titanium(IV) nitride [R-3m, rhombohedral] / PBEsol / formation energy -1.40 eV per atom
SnGe3Si6 [I-4m2, tetragonal] / PET-MAD-S 1.6 (machine-learned potential) / formation energy 0.06 eV per atom
Zr2TiTe2 [Cmcm, orthorhombic] / r²SCAN+D3(BJ)-ATM / formation energy -0.75 eV per atom
BaMg2AgGe [I4mm, tetragonal] / HSE06 (remark: doubtful: it includes the strain energy of another functional's geometry) / formation energy -0.39 eV per atom
GaBPSb [I212121, orthorhombic] / HSE06 / formation energy -0.03 eV per atom
ZrTa3Si4Te4 [I4mm, tetragonal] / SCAN+rVV10 / formation energy -0.46 eV per atom
TiNiCuSi2 [I-4m2, tetragonal] / MACE-MPA-0 (machine-learned potential) / formation energy -0.49 eV per atom
Al6BSb7 [R3m, rhombohedral] / TPSS (remark: doubtful: it includes the strain energy of another functional's geometry) / formation energy 0.03 eV per atom
Cs2AgAs [Cmcm, orthorhombic] / SevenNet-0 (machine-learned potential) / formation energy -0.40 eV per atom
In2AuSn2 [P3m1, trigonal] / PET-OMat-S (machine-learned potential) / formation energy -0.06 eV per atom
InGaBAs3 [Cm, monoclinic] / r²SCAN-L (remark: doubtful: it includes the strain energy of another functional's geometry) / formation energy -0.13 eV per atom
Sc2HfO [Cmmm] / r²SCAN+rVV10 / formation energy -1.59 eV per atom
AuIn2 [I4/mcm, tetragonal] / HSE06 / formation energy -0.18 eV per atom; vs measured: AuIn2 (Fm-3m): formation enthalpy = -18 kcal/mol (298.15 K)
InCu4Sn [F-43m, cubic] / TPSS (remark: doubtful: it includes the strain energy of another functional's geometry) / formation energy -0.01 eV per atom
Ti3ZnGa3Ge2 [P-62m, hexagonal] / r2SCAN / formation energy -0.28 eV per atom
Cu5NiSn2 [I4/mmm, tetragonal] / vdW-DF-cx (remark: doubtful: it includes the strain energy of another functional's geometry) / formation energy -0.03 eV per atom
TaPd2 [I4/mmm, tetragonal] / TM / formation energy -0.41 eV per atom
Al3N2P [P3m1, trigonal] / HSE06 / formation energy -0.90 eV per atom
Cu2HfTe3 [P21/m] / optPBE-vdW (remark: doubtful: it includes the strain energy of another functional's geometry) / formation energy -0.37 eV per atom
HfSnTiSe6 [Cm, monoclinic] / rVV10 / formation energy -0.84 eV per atom
Cr3Co4Zn [R-3m] / rev-vdW-DF2 (remark: doubtful: it includes the strain energy of another functional's geometry) / formation energy 0.12 eV per atom
CsMgCuSe2 [Cmme, orthorhombic] / WC (remark: doubtful: it includes the strain energy of another functional's geometry) / formation energy -0.92 eV per atom
Ni2AgSn [P63/mmc, hexagonal] / LDA / formation energy -0.04 eV per atom
GaAlBAs3 [Imm2, orthorhombic] / LDA / formation energy -0.11 eV per atom
Co4P4Se3S [R3] / LDA (remark: doubtful: it includes the strain energy of another functional's geometry) / formation energy -0.57 eV per atom
Ba4GeS5 [I4, tetragonal] / vdW-DF-cx (remark: doubtful: it includes the strain energy of another functional's geometry) / formation energy -1.87 eV per atom
BVO4 [I-4] / HSE06 / formation energy -2.42 eV per atom
Ti4Ga3 [P6/mmm, hexagonal] / PBEsol / formation energy -0.49 eV per atom
Zr2InC MAX phase [P63/mmc, hexagonal] / MS2 (remark: doubtful: it includes the strain energy of another functional's geometry) / formation energy -0.81 eV per atom
Zn4Se3Te [R3m, rhombohedral] / WC (remark: doubtful: it includes the strain energy of another functional's geometry) / formation energy -0.57 eV per atom
MoFe2InN [P4/mmm, tetragonal] / mBEEF / formation energy -0.06 eV per atom
PtZr3SSe7 [P3m1] / HSE06+D3(BJ) / formation energy -1.31 eV per atom